Pm-3m SrHg(100) on Fm-3m YSe(100), fit 2 | r²SCAN+rVV10 | interface separation energy: 0.981 J/m² | minimum interfacial distance: 3.18 Å | contact potential: 1.29 eV
film of SrCaSn(001) (Pnma) on CdSe(0001)A (P63mc) | r²SCAN+rVV10 | interface separation energy: 1.12 J/m² | minimum interfacial distance: 2.76 Å | interface dipole (ID): -1.11 eV
film of Na(110) (Im-3m) on HfMo2(111) (Fd-3m) | r²SCAN+rVV10 | interface separation energy: 1.56 J/m² | minimum interfacial distance: 3.02 Å | contact potential: -1.82 eV
film of ScNbO4(010) (P2/c) on Ge4As2Te7(0001) (R-3m) | r²SCAN+rVV10 | interface separation energy: 0.340 J/m² | minimum interfacial distance: 3.11 Å | interface dipole (ID): 0.352 eV
film of Ar(110) (Fm-3m) on BaSnO3(110) (Pm-3m), lattice match 2 | r²SCAN+rVV10 | interface separation energy: 0.132 J/m² | minimum interfacial distance: 3.40 Å | interface dipole (ID): -0.199 eV
film of WB2(10-12) (P63/mmc) on WC(10-10) (P-6m2), lattice match 2 | r²SCAN+rVV10 | interface separation energy: 4.00 J/m² | minimum interfacial distance: 1.58 Å | contact potential: -0.681 eV
film of CaCl2(110) (Pnnm) on LaCuOS(101) (P4/nmm) | r²SCAN+rVV10 | interface separation energy: 0.969 J/m² | minimum interfacial distance: 2.45 Å | interface dipole (ID): 1.80 eV
Fm-3m Co2MnSi(110) on Pm-3m NdCd(110), fit 3 | r²SCAN+rVV10 | interface separation energy: 2.75 J/m² | minimum interfacial distance: 2.64 Å | contact potential: 1.26 eV
film of Ga3PO7(11-20) (R3m) on Ag2SiS3(001) (P21/c) | r²SCAN+rVV10 | interface separation energy: 0.709 J/m² | minimum interfacial distance: 2.21 Å | interface dipole (ID): 1.31 eV
film of Hf(10-10) (P63/mmc) on LiO(10-10) (P63/mmc), lattice match 2 | r²SCAN+rVV10 (remark: this method failed a lab check: work of separation) | interface separation energy: 5.53 J/m²
film of AuI(001) (P42/ncm) on AlSb(110) (F-43m), lattice match 2 | r²SCAN+rVV10 | interface separation energy: 0.210 J/m² | minimum interfacial distance: 3.88 Å | interface dipole (ID): -0.207 eV
film of Ni3Si(111) (Pm-3m) on Cu(100) (Fm-3m), lattice match 4 | r²SCAN+rVV10 | interface separation energy: 3.62 J/m² | minimum interfacial distance: 2.33 Å | contact potential: 0.496 eV
Pm-3m TlCl(110) on I-42d CuGaS2(101), fit 2 | r²SCAN+rVV10 | interface separation energy: 0.483 J/m² | minimum interfacial distance: 2.28 Å | interface dipole (ID): -1.71 eV
Fm-3m HoTe(100) on Fm-3m KCl(100) | r²SCAN+rVV10 (remark: this method failed a lab check: work of separation) | interface separation energy: 0.460 J/m²
Pm-3m HfRu(100) on Pmn21 AgCu2PS4(110) | r²SCAN+rVV10 (remark: this method failed a lab check: work of separation) | interface separation energy: 3.02 J/m²
film of Mg(10-11) (P63/mmc) on Ti4O5(101) (I4/m), lattice match 3 | r²SCAN+rVV10 | interface separation energy: 1.87 J/m² | minimum interfacial distance: 2.12 Å | contact potential: 0.393 eV
film of RbI(110) (Fm-3m) on Y2O3(110) (Ia-3) | r²SCAN+rVV10 | interface separation energy: 0.471 J/m² | minimum interfacial distance: 2.67 Å | interface dipole (ID): 0.237 eV
film of LaPd3(111) (Pm-3m) on Li2PdO2(011) (Immm) | r²SCAN+rVV10 (remark: this method failed a lab check: work of separation) | interface separation energy: 1.28 J/m²
F-43m ZnTe(110) on P2/c InNbO4(110) | r²SCAN+rVV10 | interface separation energy: 0.524 J/m² | minimum interfacial distance: 1.91 Å | interface dipole (ID): 0.0376 eV
film of Hf3Te2(001) (I4/mmm) on Cu(110) (Fm-3m), lattice match 2 | r²SCAN+rVV10 | interface separation energy: 1.11 J/m² | minimum interfacial distance: 2.63 Å | contact potential: -0.479 eV
film of CuGaO2(01-12) (R-3m) on CdSnAs2(100) (I-42d) | r²SCAN+rVV10 | interface separation energy: 0.538 J/m² | minimum interfacial distance: 2.39 Å | interface dipole (ID): -0.111 eV
film of In(101) (I4/mmm) on AuZn(111) (Pm-3m) | r²SCAN+rVV10 | interface separation energy: 1.77 J/m² | minimum interfacial distance: 2.76 Å | contact potential: -0.633 eV
film of Sr4As2O(101) (I4/mmm) on SnO2(101) (P42/mnm), lattice match 2 | r²SCAN+rVV10 | interface separation energy: 1.65 J/m² | minimum interfacial distance: 2.39 Å | interface dipole (ID): -2.92 eV
Pm-3m ZrRh3(110) on Cmce Ga(001) | r²SCAN+rVV10 | interface separation energy: 4.35 J/m² | minimum interfacial distance: 2.41 Å | contact potential: 0.253 eV
Pnnm RuSb2(101) on Fm-3m MgO(100) | r²SCAN+rVV10 | interface separation energy: 0.643 J/m² | minimum interfacial distance: 2.46 Å | interface dipole (ID): 1.67 eV
Rh(111) on NaCl(001) (rock salt structure) | r²SCAN+rVV10 (remark: this method failed a lab check: a work of adhesion's change between two substrates) | work of interfacial separation per unit area: 0.540 J/m² | work of adhesion (limited to the metal's work of cohesion): 0.539 J/m² | contact angle (CA): 143 °
Pnnm FeP2(001) on P63/mmc WSe2(0001) | r²SCAN+rVV10 | interface separation energy: 0.689 J/m² | minimum interfacial distance: 2.46 Å | interface dipole (ID): 0.442 eV
film of PtTe(0001) (R-3m) on Ge(111) (Fd-3m), lattice match 2 | r²SCAN+rVV10 (remark: this method failed a lab check: work of separation) | interface separation energy: 0.991 J/m²
film of C(0001) (P63/mmc) on TiSi(001) (Pnma) | r²SCAN+rVV10 | interface separation energy: 0.384 J/m² | minimum interfacial distance: 2.98 Å | contact potential: 0.328 eV
Cmcm TiSi2(010) on Pnma TiSi(210) | r²SCAN+rVV10 | interface separation energy: 3.18 J/m² | minimum interfacial distance: 2.41 Å | contact potential: -0.212 eV
film of NiGe(011) (Pnma) on Au(111) (Fm-3m), lattice match 2 | r²SCAN+rVV10 | interface separation energy: 2.08 J/m² | minimum interfacial distance: 2.44 Å | contact potential: -0.470 eV
film of Zr(0001) (P63/mmc) on Ir2P(111) (Fm-3m), lattice match 2 | r²SCAN+rVV10 | interface separation energy: 4.71 J/m² | minimum interfacial distance: 2.51 Å | contact potential: -0.824 eV